Simulation summary

HgCdSTe (P3m1) (+1% uniaxial strain along [0001]) was studied in PBEsol+D3 (remark: without LO-TO splitting), where its top zone-centre optical mode equals 276 1/cm.
Within r²SCAN, Pt$_{4}$GeSi (P$\bar{6}$m2) is found to have an average volume per atom of 15.3 Å^3/atom.
Ga$_{2}$LuYO$_{6}$ (I$\bar{4}$2m) (at 2.5 GPa) was studied in GGA-PBE, where its cell length a equals 5.367 Å, its lattice parameter c equals 7.612 Å, its volumetric mass density equals 7.564 g/cm^3, its avg. NN distance r$_{NN}$ equals 2.018 Å, its shortest Ga nearest-neighbour distance equals 1.903 Å and its distance from gallium to the furthest atom in its first coordination sphere equals 1.985 Å.
Within MACE-MPA-0 (machine-learned potential), Sn2SSe (R-3m) (on the lattice of Pb2SSe) is found to have a C44 of 25.83 GPa, a Poisson's ratio (Voigt–Reuss–Hill average) of 0.262, a longitudinal wave velocity of the polycrystalline aggregate of 3.488 km s⁻¹, a transverse elastic wave velocity in the polycrystal of 1.982 km s⁻¹ and a Debye temperature derived from elastic moduli of 214.2 K.
Within Stillinger-Weber (force field), Zn2SeTe (P-4m2) (+1% uniaxial strain along [110]) is found to have a min. optical phonon freq. at Γ (imag. as negative) of 107.6 1/cm.
HgBr (I4/mmm) (+0.8% uniaxial strain along [100]) was studied in rev-vdW-DF2, where its elastic strain energy equals 0.019 meV/atom and its uniaxial stress (+ tensile, − compressive) equals 0.028 GPa.
Within GGA-PBEsol, Ta4GeC3 (P-43m) (remark: doubtful: it includes the strain energy of another functional's geometry) is found to have a formation energy from the elements of 0.14 eV per atom.
TiHfO$_{4}$ (C2/m) (+3% biaxial strain in the (001) plane) was studied in r²SCAN, where its electron effective mass m* equals 2.66 m_e.
Mn2PAs (Pmn21) was studied in GGA-PBE (remark: doubtful: it includes the strain energy of another functional's geometry), where its formation energy from the elements equals -0.44 eV per atom.
Within TASK, MoWSe$_{2}$Te$_{2}$ (P$\bar{6}$m2) (-1% uniaxial strain along [11-20]) is found to have a calculated minimum direct energy gap of 0.814 eV.
Within GGA-PBEsol, SnLi$_{2}$Br$_{4}$Cl$_{2}$ (I4/mmm) is found to have a volumetric mass density of 3.422 g/cm^3, an avg. NN distance r$_{NN}$ of 2.736 Å, a cell length a of 7.460 Å, a lattice parameter c of 9.123 Å and an average distance from the Li site to its 12 nearest neighbors of 3.569 Å.
Within PBE0@PBE, Zr$_{3}$HfSe$_{8}$ (Amm2) is found to have a calculated minimum direct energy gap of 2.053 eV.